α-B$_6$O / DFT-HSE06 / computed lowest direct bandgap 2.82 eV